According to r²SCAN, Y5Cu3 in P4/mmm has an unscreened Drude plasma frequency ħω_p of 3.32 eV, a minimum unscreened plasma energy over polarizations of 2.16 eV, a lowest bulk plasmon energy of 11.91 eV, a plasmonic figure of merit −ε′/ε″ at 633 nm of 0.54, an αs (opaque sample) of 41 % and a visible light transmittance of a 10 nm film of 41 %.

At the r2SCAN+rVV10 level, Y2B6O10(OH)4·H2O in C2/c shows a Bader volume averaged over Y sites of 12.3 Å^3, a Bader volume averaged over H sites of 1.5 Å^3, a Bader volume averaged over B sites of 1.3 Å^3 and a Bader volume averaged over O sites of 14.3 Å^3.

At the r²SCAN level, Pd2CuAg2 in C2/c shows an average interband ε₂ between 800 and 2500 nm of 23.

According to r²SCAN, Ho5In3 in P63/mcm has a n(Ho 5d) per atom summed over filled states of 1.9, an occupied Ho 5d band centre relative to EF of -1.24 eV, a n(In 5s) per atom summed over filled states of 1.2, an occupied In 5s band centre relative to EF of -5.40 eV, a n(In 5p) per atom summed over filled states of 2.5 and an occupied In 5p band centre relative to EF of -1.36 eV.

At the r²SCAN level, Sr2RhPt3Ga4 in P-4m2 shows a (ρλ)_max (worst transport axis) of 31.0 ×10⁻¹⁶ Ω m².

At the r²SCAN level, Na5(CN2)3 in Im-3m shows a closest C–N contact distance of 1.23 Å and a closest Na–N contact distance of 2.35 Å.

According to r²SCAN, Cs2LiRuH6 in P-3m1 has a valence-band effective DOS at room temperature of 6.2e+20 cm⁻³, a splitting between the top valence band and the next same-spin band of 0.19 eV and a ΔE to VB top of opposite spin of 0.43 eV.

According to r2SCAN+U, Rb2MnO4 in Pnma has a net magnetization of 0.091 T.

According to r2SCAN+rVV10, Rb2Na2TeSe in P4mm has a formation energy from the elements of -1.25 eV atom⁻¹.

At the r2SCAN+rVV10 level, C9H13Cl2CoNS2 in P-1 shows a n(C 2p) per atom summed over filled states of 2.8, a centre of gravity of the occupied C 2p states with respect to the top of the valence band of -5.84 eV, a n(S 3p) per atom summed over filled states of 3.9, a centre of gravity of the occupied S 3p states with respect to the top of the valence band of -3.63 eV, a n(Cl 3p) per atom summed over filled states of 5.7 and a centre of gravity of the occupied Cl 3p states with respect to the top of the valence band of -2.33 eV.

At the r2SCAN+rVV10 level, K3PoS2 in P-62m shows a volume per atom of 35.5 Å^3/atom.

At the r2SCAN + spin-orbit coupling level, Ni2PtS6 in C2/m shows a spin-orbit-induced spin splitting in the valence band of 0.00 meV, a linear-in-k valence-band spin-splitting parameter of 0.00 eV Å, a spin splitting ΔCB of 0.00 meV and a CB spin-splitting coefficient α of 0.00 eV Å.

According to r²SCAN, TiNbSi2P2 in P4mm has a real part ε1 of the complex permittivity for 633 nm light of 19 and an imaginary part of the dielectric constant at a wavelength of 633 nm of 15.

At the r²SCAN level, Sr2Al2Ge2P in C2/m shows a Bader volume averaged over Sr sites of 20.1 Å^3, a Bader volume averaged over Al sites of 9.2 Å^3, a Bader volume averaged over Ge sites of 38.9 Å^3 and a Bader volume averaged over P sites of 33.7 Å^3.

According to r²SCAN, TiWMn2 in P4/mmm has a DOS(EF) (with SOC) of 0.23 per eV per atom and a spin-orbit-corrected cohesive energy E_coh of 4.74 eV atom⁻¹.

According to r2SCAN+rVV10, C13H8F2N4S in C2/c has a formation energy from the elements of -0.01 eV atom⁻¹.

According to r²SCAN, CaAl4O7 in Pmn2_1 has a r2SCAN band gap without spin-orbit coupling of 4.59 eV.

At the r²SCAN level, Ni5IrZn2 in P-1 shows an Ir local moment of 0.34 Bohr magnetons.

According to r2SCAN+rVV10, Rb3K2BaBr6 in C2/m has an ε2^inter(3 eV) of 0.11 and an ε2^inter(5 eV) of 0.03.

At the HSE06 level, ordered Cs0.5Rb1.5KBi in P3m1 shows a calculated E_gap of 0.42 eV.

According to r²SCAN, Pr3Ni4Ge4 in Immm has a Fermi-level density of states of 0.71 per eV per atom.

According to r²SCAN, ordered Mg1.5Zn3.5Al in R-3m has a n(Zn 3d) per atom summed over filled states of 10, an occupied Zn 3d band centre relative to EF of -8.13 eV, a n(Al 3p) per atom summed over filled states of 3.2 and an occupied Al 3p band centre relative to EF of -4.13 eV.

At the r²SCAN level, Zr4VZn3 in P4/mmm shows a closest Zr–Zn contact distance of 2.89 Å and a closest Zr–V contact distance of 2.92 Å.

According to r²SCAN, Ta4Nb3Au2 in C2/m has a reflectivity (450 nm) of 55 %, a reflectivity (550 nm) of 59 %, a reflectivity (633 nm) of 62 % and a reflectivity (650 nm) of 62 %.